NaTaO3 (R-3) / DFT-LDA / calculated minimum direct band gap 4.573 eV [experimental value: NaTaO3 (perovskite, Pnma): band gap = 4.0 eV (powder, solid-state synthesis at 850 °C)]
rhombohedral La₅ScO₉ (#146) / HSE / calculated minimum direct band gap 5.453 eV
orthorhombic S (#65) / BLYP / electronic DOS in a window of about ±0.2 eV centered on the Fermi energy 0.534 states/eV per atom / Fermi-surface average of vF 13.60 10⁵ m/s
cubic LiZnAuSn (#216), at a pressure of 3 GPa / WC / electronic DOS in a window of about ±0.2 eV centered on the Fermi energy 0.232 states/eV per atom / Fermi-surface average of vF 10.65 10⁵ m/s
trigonal Mg₂HgS₂Se (#156) / vdW-DF / calculated minimum direct band gap 0.720 eV
rhombohedral CuAlAsCl (#160) / GGA-PBEsol / mh* (harmonic average over directions) 0.329 m_0
tetragonal Fe₃CoPdNi (#99) / MACE-MPA-0 (machine-learned potential) / elastic stiffness c44 98.59 GPa / VRH Poisson's ratio 0.335 / longitudinal sound speed in the polycrystalline material 5.142 km s⁻¹ / vt (polycrystal) 2.563 km s⁻¹ / Debye temperature derived from elastic moduli 369.3 K
cubic Ca₂ZrTiO₆ (#225), using the Sr₂ZrTiO₆ cell parameters / PBEsol+U / calculated minimum direct band gap 2.503 eV